Calculated properties

| crystal | space group | functional | lowest zone-center optical phonon frequency (negative if imaginary) [cm-1] | phonon-limited in-plane resistivity ρab at 300 K [μΩ cm] | c-axis electron-phonon resistivity at 300 K [μΩ cm] | electron-phonon coupling strength λ | electron MFP at 300 K [nm] |
|---|---|---|---|---|---|---|---|
| Zr2PdNiCu2In2 | P-4m2, tetragonal | PBEsol | 51.71 | 29.62 | 32.80 | 0.295 | 6.593 |